First-principles data

With DFT (PBE), we obtain for Mo$_3$Fe$_3$Ge$_2$ (Pmmm) an energy of formation of 0.05 eV per atom.

With DFT (PBEsol), we obtain for Mg2Hg2ZnTe5 (Cm) an energy of formation of -0.45 eV per atom.

With DFT-LDA, we obtain for RuPtNi$_4$Si$_6$ (I-42m) an energy of formation of -0.36 eV per atom.

Calculations on Cs$_2$SnPbCl$_3$Br$_3$ (Pm) with DFT (PBE) yield an energy of formation of -1.46 eV per atom.

With DFT (r2SCAN), we obtain for MgSn2Ge3O6 (Pmm2) (remark: doubtful: it includes the strain energy of another functional's geometry) an energy of formation of -1.38 eV per atom.

With LAK, we obtain for a 2D sheet of Sn$_2$Pt$_2$S$_7$Se (Cm) (1 layer) (remark: doubtful: it includes the strain energy of another functional's geometry) an energy of formation of -0.48 eV per atom.

With PET-MAD-S 1.6 (machine-learned potential), we obtain for Sn$_3$Si$_5$C$_4$ (Pm) an energy of formation of 0.62 eV per atom.

With MACE-MPA-0 (machine-learned potential), we obtain for In$_2$Al$_8$P$_5$As$_5$ (Cm) an energy of formation of -0.48 eV per atom.

With DFT (PBE), we obtain for TlAs (F-43m) an energy of formation of 0.10 eV per atom.

Calculations on Sn$_2$SSe$_3$ (P2$_1$/m) with PET-OMAD-S+D3(BJ) (machine-learned potential) (remark: doubtful: it relaxed to a cell whose proportions differ from the given one's by over 8%) yield an energy of formation of -0.42 eV per atom.

With DFT (r2SCAN), we obtain for Nb$_3$AlCN$_3$ (Pmm2) an energy of formation of -0.99 eV per atom.

With SevenNet-0 (machine-learned potential), we obtain for Li$_2$BiNbO$_6$ (C2/m) an energy of formation of -1.83 eV per atom.

Calculations on In$_4$SbAsP$_2$ (P-42m) with DFT (PBEsol) (remark: doubtful: it includes the strain energy of another functional's geometry) yield an energy of formation of -0.14 eV per atom.

Calculations on T′-Nd2CuO4 (I4/mmm) with DFT (PBE) yield an energy of formation of -2.57 eV per atom.

Calculations on Au2P3TeI2 (Pm) with DFT (PBEsol) yield an energy of formation of 0.01 eV per atom.

Calculations on TiTaAlC (P-3m1) with r²SCAN+SOC (remark: doubtful: it includes the strain energy of another functional's geometry) yield an energy of formation of -0.73 eV per atom.

With SevenNet-0 (machine-learned potential), we obtain for NaLiTaNbO$_6$ (R3) an energy of formation of -2.58 eV per atom.

With DFT (PBEsol), we obtain for MgHg4Te5 (I-4m2) an energy of formation of -0.27 eV per atom.

With DFT (PBEsol), we obtain for IrPdGe (P4/nmm) an energy of formation of -0.25 eV per atom.

With DFT (PBE), we obtain for Ga$_2$AlInO$_6$ (R3) (remark: doubtful: it includes the strain energy of another functional's geometry) an energy of formation of -1.97 eV per atom.

With vdW-DF-cx, we obtain for TiW$_3$ (Fm-3m) (remark: doubtful: it includes the strain energy of another functional's geometry) an energy of formation of -0.08 eV per atom.

With DFT-LDA, we obtain for a 2D sheet of 1T-SnSSe (1 layer) (remark: doubtful: it includes the strain energy of another functional's geometry) an energy of formation of -0.36 eV per atom.

Calculations on ZrHf$_5$C$_3$N$_3$ (Cm) with DFT (PBE) yield an energy of formation of -1.44 eV per atom.

Calculations on HfZrO4 (Cmmm) with TPSS (remark: doubtful: it includes the strain energy of another functional's geometry) yield an energy of formation of -3.51 eV per atom.